Task: estimate the r2SCAN+D3(BJ) result for monoclinic Nb9Te4Se2 (space group C2/m).
Answer: excess enthalpy over a mechanical mixture of I4/mmm Nb3Te2 and I4/mmm Nb3Se2 4.307 meV atom⁻¹

Task: estimate the r2SCAN+SOC result for the (100) surface of SrScHfPt2 (space group I-4m2) (9.1 Å film).
Answer: DOS within ~0.2 eV of EF 0.974 states/eV per atom

Task: estimate the N12 result for the (010) surface of TiMo8 (space group C2/m) (6.6 Å film).
Answer: DOS within ~0.2 eV of EF 1.096 states/eV per atom

Q: What does PBE0 give for monoclinic Cd3ZnHg2Mg2S8 (space group Pm)?
A: The calculated Eg is 2.53 eV.

Task: estimate the DFT (LDA) result for yttrium-site rhenium (Re_Y) in tetragonal BiY2O2 (space group I4/mmm) (substitution level 1/10) (remark: doubtful: it includes the strain energy of another functional's geometry).
Answer: substitution energy E_sub 8.58 eV

Q: What does PET-OMat-S (machine-learned potential) give for orthorhombic GaAlAg2Mg12 (space group Cmmm)?
A: The isotropic aggregate VS is 2.330 km/s and the Debye temperature from elastic constants is 281.5 K.

Q: What does DFT (PBEsol) give for a neutral arsenic antisite on the aluminum site (As_Al) (next to 3 As and 1 Sb) in orthorhombic Al6As5Sb (space group C222) (24 atoms per supercell, pure elements as reference)?
A: The E_f is 1.93 eV.

Task: estimate the DFT (LDA) result for monoclinic LiAs(001) (space group P21/c) (slab thickness = 9.4 Å).
Answer: E_vac − E_VBM 4.14 eV

Q: What does hybrid DFT (HSE06) give for the neutral nickel vacancy (V_Ni) (next to 3 Sc and 6 Sn) in hexagonal SnNiSc (space group P-62m) (27 atoms per supercell)?
A: The DOS within ~0.4 eV of EF is 0.321 states/eV per atom.

Q: What does optB88-vdW give for monoclinic Mo5S6Se4 (space group Cm)?
A: The calculated Eg is 0.89 eV.

Q: What does hybrid DFT (HSE06) give for Zn2CuGaS4 (space group I-42m)?
A: The hole conductivity effective mass (directional harmonic mean) is 0.564 m₀.

Q: What does DFT (r2SCAN) give for tetragonal ZnCdMg2Se4(100) (space group I-42m) (slab thickness = 8.9 Å)?
A: The E_vac − E_VBM is 6.13 eV.

Q: What does DFT (LDA) give for trigonal PbCoIrO6 (space group P-31m)?
A: The DOS within ~0.4 eV of EF is 0.696 states/eV per atom, the DOS spin polarization near EF is -12.75 % and the largest atomic spin magnetic moment is 0.378 Bohr magnetons.

Q: What does DFT (r2SCAN) give for carbon-site phosphorus (P_C) (site 2 of 3) in rhombohedral TiTa4C5 (space group R-3m) (substitution level 1/20)?
A: The DOS within ~0.4 eV of EF is 0.287 states/eV per atom.

Task: estimate the DFT (PBEsol) result for rhombohedral ReBaF6(11-20) (space group R-3m) (slab thickness = 3.7 Å).
Answer: γ_surf 0.21 J/m2

Task: estimate the optPBE-vdW result for the neutral oxygen interstitial (O_i) in tetragonal In2ZnZr3 (space group P4/mmm) (24 atoms per supercell).
Answer: DOS within ~0.4 eV of EF 0.679 states/eV per atom